HSE06 ΔSCF on r2SCAN+rVV10 geometries run on amorphous HfO₂ with 6.7 OH groups/nm², surface O atom (bonded to Hf, and to Si of the adsorbate; accepting an H bond from O; 1.1 Å below the adsorbate-free surface's top heavy atom) beside reacted SiCl4 (split into Cl3Si (on O) and Cl (on Hf)), coverage 0.84 per nm² (remark: its lab check passed, but had no case like this; one small patch, and a learned potential made the glass; other products may be lower) finished: core-level O 1s binding energy (from the vacuum level of the adsorbate-free surface, calibrated to one measured line) = 536.10 eV, core-level O 1s binding-energy shift (relative to the substrate's own line) = 1.75 eV
r2SCAN ΔSCF on r2SCAN+rVV10 geometries run on α-cristobalite SiO₂(101) surface with 4.9 single silanol groups per nm², surface O atom (bonded to H and Si, and to In of the adsorbate; donating an H bond to Cl; 0.1 Å above the adsorbate-free surface's top heavy atom) beside the adsorbed product of the step In-O-H* + HfCl4 → In-O-HfCl3* + HCl (earlier: InMe3 binds at O-H and loses Me as CH4, then H2O replaces the grafted group's Me with OH, releasing CH4 (twice)), coverage 0.61 per nm² (remark: its lab check passed, but had no case like this; the product may have lower forms) finished: core-level O 1s binding energy (from the vacuum level of the adsorbate-free surface, calibrated to one measured line) = 539.32 eV, core-level O 1s binding-energy shift (relative to the substrate's own line) = 1.35 eV, initial-state part of the O 1s shift (relative to the substrate's own line) = 1.46 eV, final-state (screening) part of the O 1s shift (relative to the substrate's own line) = -0.11 eV